Computed values

bixbyite In2O3 (Ia-3), Hg on In's site, charge 0, spin 1/2, on the In site with 6 O at a mean 2.19 Å, about C2 symmetry / DD-PBE0 on HSE06 geometries / total mercury spin population: 0.21 electrons / total indium spin population: -0.01 electrons / total oxygen spin population: 0.80 electrons